Cl4CsKMg (No. 11) was studied in r2SCAN + spin-orbit coupling, where its valence spin splitting equals 0.00 meV, its valence spin splitting coefficient α equals 0.00 eV Å, its conduction spin splitting equals 0.00 meV and its conduction spin splitting coefficient α equals 0.00 eV Å.
Ca2P2Se6 (No. 148) was studied in r2SCAN + spin-orbit coupling, where its valence spin splitting equals 0.00 meV, its valence spin splitting coefficient α equals 0.00 eV Å, its conduction spin splitting equals 0.00 meV and its conduction spin splitting coefficient α equals 0.00 eV Å.
Within r2SCAN + spin-orbit coupling, Na6O(SO4)2 (Fm-3m) is found to have a valence spin splitting of 0.00 meV, a valence spin splitting coefficient α of 0.00 eV Å, a conduction spin splitting of 0.00 meV and a conduction spin splitting coefficient α of 0.00 eV Å.
PaSbSe4 (No. 12) was studied in r2SCAN + spin-orbit coupling, where its valence spin splitting equals 0.00 meV, its valence spin splitting coefficient α equals 0.00 eV Å, its conduction spin splitting equals 0.00 meV and its conduction spin splitting coefficient α equals 0.00 eV Å.